DFT results

## triclinic InAlGaAs2Sb (P1)
r2SCAN meta-GGA results
calculated VBM–CBM gap: 0.77 eV